[GGA-PBEsol] Ag9 Au1 In1 Sn1 (space group Pm), magnesium substituting for silver (MgAg) (next to 8 Ag, 2 Au and 2 Sn), 1/18 substitution: mean density of states in a window of roughly ±0.4 eV centred on EF = 0.290 states/eV per atom
[r2SCAN+rVV10] S3 Ta1 Te1 Zr1 (space group Pm): mean density of states in a window of roughly ±0.4 eV centred on EF = 0.374 states/eV per atom
[WC] Heusler LuAu2In, aluminum substituting for indium (AlIn), doped with 25% aluminum: mean density of states in a window of roughly ±0.4 eV centred on EF = 0.360 states/eV per atom
[GGA-PBEsol] Ge1 Si1 Sn1 (space group C2): mean density of states in a window of roughly ±0.4 eV centred on EF = 0.122 states/eV per atom
[GGA-PBEsol] Hf1 N6 Nb3 Zr2 (space group Pm), neutral hydrogen at an interstitial site (H_i), periodic cell with 24 atoms: mean density of states in a window of roughly ±0.4 eV centred on EF = 0.288 states/eV per atom
[GGA-PBEsol] PtCoO2 delafossite, neutral vacant cobalt site (VCo), periodic cell with 28 atoms: mean density of states in a window of roughly ±0.4 eV centred on EF = 0.489 states/eV per atom
[r²SCAN] Ir3 Ni3 Pd2 Si4 (space group Pm): mean density of states in a window of roughly ±0.4 eV centred on EF = 0.422 states/eV per atom
[GGA-PBEsol] Hf1 Re2 (space group P6_3/mmc): mean density of states in a window of roughly ±0.4 eV centred on EF = 0.853 states/eV per atom